[harmonic transition-state theory on optB88-vdW//rev-vdW-DF2] HCOOH* to HCO* + OH* conversion on an acac-precovered Rh(111) surface (1.9 acac per nm²), 1.57 nm² cell, acac: acetylacetonate (remark: the same calculation in rev-vdW-DF2 missed its lab check on clean surfaces' barriers): log10 of the forward rate constant in s⁻¹ (200 °C) = 8.5, log10 of the forward rate constant in s⁻¹ (300 °C) = 9.1, log10 of the forward rate constant in s⁻¹ (400 °C) = 9.6, log10 of the backward rate constant in s⁻¹ (300 °C, per site at unit coverages) = 9.1
[rev-vdW-DF2] α-cristobalite SiO2(101) with 4.9 single silanols per nm², band of the antisymmetric C-H stretch of CH3 bonded to Si (6 modes per cell) at the reacting site before the step O-SiMe3* + Si2Cl6 → O-Si(SiCl3)Cl2* + SiMe3Cl (earlier: SiMe3(NMe2) binds at O-H and loses NMe2 as HNMe2; SiCl3 = trichlorosilyl), 1.6 nm² cell (remark: not checked against measurements): infrared intensity (per cell, field normal to the surface) = 14 km/mol
[r2SCAN meta-GGA] Si (Fd3̄m, cubic), substitutional Nb on the Si site at the 30° Shockley partial dislocation, Burgers vector 1/6⟨112⟩, line along ⟨110⟩, glide plane (111), core structure: glide set, with its core atoms paired along the line, one defect per 15.4 Å of line (remark: not checked against measurements): transition level above the bulk valence band (+1/0, at the core) = 0.31 eV, transition level above the bulk valence band (+1/0, in the bulk) = 0.21 eV, transition level above the bulk valence band (0/-1, in the bulk) = 0.39 eV
[HSE06 hybrid DFT] bixbyite Y₂O₃, O vacancy paired with Ca on the Y site, most stable geometry for each charge state (remark: not checked against measurements): relaxation volume (charge -1, Fermi level at the valence band top) = 4.5 Å³, relaxation volume (charge -1, Fermi level at the conduction band bottom) = -0.1 Å³, slope of the formation energy with tensile biaxial strain in the (001) plane (charge -1, Fermi level at the valence band top, minimum over orientations) = -51 meV/%, slope of the formation energy with tensile biaxial strain in the (001) plane (charge -1, Fermi level at the valence band top, maximum over orientations) = -37 meV/%, slope of the formation energy with tensile strain under uniaxial stress along [110] (charge -1, Fermi level at the valence band top, minimum over orientations) = -32 meV/%, slope of the formation energy with tensile strain under uniaxial stress along [110] (charge -1, Fermi level at the valence band top, maximum over orientations) = -5 meV/%
[r2SCAN meta-GGA] Ga₂O₃ in the amorphous phase, O atom (bonded to 3 Ga; 3.61 Å from the defect) (the higher in shift of 2 such) at interstitial H (charge -1; as a hydroxyl; nearest metals Ga at 2.3 Å, Ga at 2.5 Å, Ga at 2.7 Å, Ga at 2.8 Å and Ga at 3.0 Å) (remark: not checked against measurements; a learned potential made the glass; metals trap two of the electrons; includes a lasting rearrangement of the glass; without the cell's charged background, about 0.2 eV higher per unit of positive charge; with the core hole its sign may differ): initial-state O 1s binding-energy shift (relative to its element's mean in the defect-free film) = -0.15 eV, initial-state O 1s binding-energy shift (relative to the same atom without the defect) = 0.19 eV
[RPBE + harmonic transition-state theory on rescaled r2SCAN geometries and vibrations] Pd (Fm3̄m, cubic), F diffusing interstitially, P_F₂ = 1 bar, hypothetical dilute solution with compound formation suppressed (remark: not checked against measurements; run without spin, though r2SCAN would give the crystal moments): log10 of the permeability in atoms/(m s) (100 °C) = -2.8, log10 of the permeability in atoms/(m s) (400 °C) = 6.8, log10 of the permeability in atoms/(m s) (800 °C) = 11.3
[RPBE//r2SCAN+rVV10] amorphous Al₂O₃ with no adsorbates or capping groups, etch step CH3Cl(g) → CH3 (on 1 O) + Cl (on 1 Al), with the surface's O-Al and O-Al formed, and O-Al parted (CH3Cl breaking its C-Cl bond), cell area 1.11 nm² (remark: not checked against measurements; one patch of a glass that a learned potential made): adsorption energy before reaction (negative if bound) = -0.26 eV, reaction energy (from the separated reactants to the product) = -0.86 eV
[HSE06 on r2SCAN+rVV10 geometries] polar o-Hf₀.₅Zr₀.₅O₂ co-doped on the cation sublattice with Sc (6.25%) and W (3.12%), stress-free cell, one SQS of composition Zr₁₅Hf₁₄Sc₂WO₆₄, uniform +P to -P reversal, polar ↔ spacer layers (remark: not checked against measurements; may be too low, as this method's own top may lie elsewhere; another path to the same state is lower): switching barrier = 40.2 meV per formula unit
[r2SCAN with HSE06 band edges] HfZrO₄ (P1̄, triclinic), Pt on the Hf site, ordered alloy: lowest stable charge = -4 e
[r2SCAN meta-GGA] Ta₄N₅ (I4/m, tetragonal), solute Ni atoms, chemical-potential range limited by precipitation of the pure elements or by vacancies forming spontaneously, without other compounds as competing phases (remark: not checked against measurements): equilibrium activation energy of diffusion as an interstitial, from its most stable site (Ta-rich) = 6.03 eV, equilibrium activation energy of diffusion as an interstitial, from its most stable site (N-rich) = 5.96 eV
[r2SCAN meta-GGA] heavily doped AlP (F-43m) with 3.12% substitution of P by O ([O] = 7.6×10²⁰ cm⁻³), neutral dopants in a periodic supercell, lattice constants fixed at the undoped r2SCAN values, 3m site symmetry, without SOC (remark: not checked against measurements; one dopant per cell can't show mixed charge states): number of free carriers per dopant in the host's bands = 0.00
[RPBE//rev-vdW-DF2] adsorbed CHC on θ-CuAl₂(101) with mixed Al/Cu termination (remark: the same calculation in rev-vdW-DF2 missed its lab check): formation energy (against CH4(g) and H2(g)) = 4.15 eV
[transition-state theory on r2SCAN+rVV10] Si₂₂C₂₂O₃₃H₆₆ model of organosilicate glass (SiCOH) with a methyl-to-silicon ratio of 1, one NO molecule, at the bottleneck of one simulation cell, centered 1.57 Å from the nearest atom of the unperturbed glass, shortest guest–host contact N···H 2.27 Å (remark: not checked against measurements; the glass is a bond-switching model; the search can miss sites where the gas takes an electron or reacts; what the saddle joins is unconfirmed; the top is approximate, as no saddle converged; uncertain by an order of magnitude or more; a real film may be far more permeable): log10 of the permeability in mol/(m s Pa) (that cell's, dilute gas, 25 °C) = -20.5, log10 of the permeability in mol/(m s Pa) (that cell's, dilute gas, 200 °C) = -18.4, log10 of the permeability in mol/(m s Pa) (that cell's, dilute gas, 400 °C) = -17.3
[TASK] a Si dangling bond (backed by two Si and one O) with As in place of the Si near the interface of SiO2 on Si0.75Ge0.25(001) strained to Si, 0.8 Å into the Si0.75Ge0.25 from interface 2 (remark: one site in one model; one charge is only metastable; the same calculation in HSE06 missed its lab check): transition level above valence band of Si0.75Ge0.25 (0/-1) = 1.74 eV, transition level above valence band of Si0.75Ge0.25 (0/-2) = 1.43 eV, transition level above valence band of Si0.75Ge0.25 (-1/-2) = 1.12 eV
[optB88-vdW//rev-vdW-DF2] reaction Ru(cod)(CO)3* → Ru(cod)(CO)2* + CO* on Ru(0001) precovered with 10.1 H per nm², 1.59 nm² cell, cod: 1,5-cyclooctadiene (remark: the same calculation in rev-vdW-DF2 missed its lab check on clean surfaces' barriers; the search may have missed a lower arrangement of the layer): energy of the transition state relative to the gas-phase reactant = -3.23 eV
[r2SCAN+rVV10] 4L GaS (AbbA/BccB/CbbC/BaaB), stacking order: bottom → top, anions: uppercase (remark: not checked against measurements): valence band maximum relative to the vacuum above (at 0.07 of the way from Γ to K) = -5.981 eV, share of the valence band maximum on layer 1 from the bottom = 13 %, share of the valence band maximum on layer 2 from the bottom = 36 %, share of the valence band maximum on layer 3 from the bottom = 37 %, share of the valence band maximum on layer 4 from the bottom = 14 %, conduction band minimum relative to the vacuum above (at M) = -3.910 eV
[transition-state theory with Eckart tunneling on ωB97M-V//ωB97X-D3(BJ)] bimolecular oxidative-addition reaction between PtCl₂(CO)₂(g) and HBr(g) producing PtHBrCl₂(CO)₂(g) (remark: this method missed its lab check on rates; may be far slower at low pressure): log10 of the rate constant in cm³ molecule⁻¹ s⁻¹ (100 °C, high-pressure limit) = -36.6, log10 of the rate constant in cm³ molecule⁻¹ s⁻¹ (200 °C, high-pressure limit) = -31.7, log10 of the rate constant in cm³ molecule⁻¹ s⁻¹ (300 °C, high-pressure limit) = -28.5, log10 of the rate constant in cm³ molecule⁻¹ s⁻¹ (400 °C, high-pressure limit) = -26.2
[optB88-vdW//rev-vdW-DF2] SiHCl₃* ⟶ SiCl₃* + H* on a 7.6 nm⁻² Si-precovered, Si-terminated IrSi(011) surface (b < a < c), supercell area of 1.57 nm² (remark: the same calculation in rev-vdW-DF2 missed its lab check on clean surfaces' barriers): activation barrier from the adsorbed reactant = 0.25 eV, energy of the transition state relative to the gas-phase reactant = -0.29 eV, energy of the transition state less that on the clean surface, both relative to the gas = 0.16 eV
[HSE06 hybrid DFT] wurtzite GaN (P6₃mc, hexagonal), Ga vacancy paired with Mn on the Ga site, charge -3, spin 2, about Cs symmetry, nucleus: Ga with 4 N at 1.92 to 1.96 Å, 3.19 Å from the atom with the most spin, mean of 2 alike (remark: may be spin-contaminated): quadrupole coupling eQVzz/h of ⁶⁹Ga = -7.83 MHz, field-gradient asymmetry η = 0.65, net spin on the atom (in its Voronoi cell) = 0.009 electrons, net s spin on the atom (in its PAW sphere) = 0.002 electrons, net p spin on the atom (in its PAW sphere) = 0.003 electrons, net d spin on the atom (in its PAW sphere) = 0.003 electrons
[RPBE on rescaled r2SCAN geometries] W (Pm3̄n, cubic), one chlorine atom captured by a single vacancy, energetically favoured W site, Cl bonded to 8 W, with vacancy creation, precursor HCl releasing H₂ as Cl source (remark: not checked against measurements): solution energy (without zero-point energy) = 5.62 eV, solution energy (with zero-point energy from r2SCAN) = 5.61 eV
[B3LYP-D4/C-PCM] first intermediate in the aqueous cleavage of the Ge-O bond of Ge(GeH3)(OH)2-OGeH3 (a cluster model of germanium's native oxide) by HF with H3O⁺, 3 further explicit waters, etchant at 1 mol/L, its parts already together, associative path; at this point: adduct: Ge-O distance (bond to the leaving group) = 2.079 Å, Ge-F distance (new bond) = 1.878 Å, angle between the new bond and the bond to the leaving group = 170 degrees
[RPBE ΔSCF on r2SCAN+rVV10 geometries] bare TiN(111), ending in Ti, Ru atom (bonded to 3 Ti of the surface) of reacted RuO4 (split into Ru (on Ti) and 4 × O (on Ti)), coverage 1.08 per nm² (remark: its lab check passed, but had no case like this; its calibration, in a metal, may not carry over; other products may be lower; less sure for a transition metal in a compound): core-level Ru 3d5/2 binding energy (from the Fermi level, calibrated to one measured line) = 278.82 eV
[r2SCAN on HSE06 geometries] wurtzite AlN, Ti on the Al site paired with S on the N site, charge +1, spin 1/2, about Cs symmetry, nucleus: Al with 4 N at 1.86 to 1.91 Å, 3.26 Å from the atom with the most spin, mean of 2 alike: quadrupole coupling eQVzz/h of ²⁷Al = 2.56 MHz, net spin on the atom (in its Voronoi cell) = 0.004 electrons
[r2SCAN ΔSCF] amorphous indium gallium zinc oxide with an atomic ratio of In:Ga:Zn = 2:1:2, In atom (with a share of the trapped electrons; neighbours O at 2.08, 2.10 and 2.12 Å; nearest metal Zn at 2.56 Å; 5.11 Å from the defect) at interstitial H (charge -1; as a hydroxyl; nearest metals Zn at 2.6 Å, Zn at 2.7 Å, In at 2.7 Å, Ga at 3.0 Å and Zn at 3.2 Å) (remark: not checked against measurements; a learned potential made the glass; it may ionize in a larger cell; metals trap two of the electrons, and in HSE06 such forms are almost never as stable as charge +1; includes a lasting rearrangement of the glass; without the cell's charged background, about 0.2 eV higher per unit of positive charge): core-level In 3d binding-energy shift (relative to its element's mean in the defect-free film) = -0.64 eV